Simulation summary

* MoWSi4 (Cmmm), (100) surface, 9.0 Å film: r2SCAN work function 4.2 eV
* BeY3PS4 (No. 215), carbon replacing phosphorus, 1 in every 4 substituted: PBE net spin magnetic moment per cell 1 μB, maximum local spin moment 0.161 μB
* (100)-oriented D022 tantalum trialuminide surface (No. 139), 7.7 Å thin film: RPBE DOS within ~0.2 eV of EF 0.507 states/eV per atom
* WMoS4, neutral Mo-on-W antisite in a sheet, 36-atom cell: PBE calculated max. energy gap near EF 1.678 eV, calculated HOMO-LUMO gap 1.678 eV